Simulation summary

compound & system & functional & remark & activation barrier from the adsorbed reactant [eV] \\
\hline
the reaction RuCp2* → Ru(cyclo[CCHCHCHCH])(Cp)* + H* on Ru(0001) precovered with 1.9 (Cp) per nm² & 1.59 nm² cell & rev-vdW-DF2 & this method missed its lab check on clean surfaces' barriers & 0.06 \\
MoOCl4* → MoCl4* + O* on Mo(110) precovered with 7.1 CH3/nm² & surface cell area 1.12 nm² & RPBE//rev-vdW-DF2 & the layer rearranges into a higher form than its reference, and a lower one may exist; the barrier may be too high, as the path starts above the reactants' lowest state & 0.84 \\